Within SG4, In<sub>2</sub>CdSiAs<sub>4</sub> (I-42m, no. 121) is found to have a ΔH<sub>f</sub> of -0.1 eV/atom.
NiAs-type aluminum arsenide ((0001)-plane biaxial strain: +1.2%) was studied in r²SCAN, where its lowest zone-centre optic mode frequency (negative when imaginary) equals 153.8 cm-1.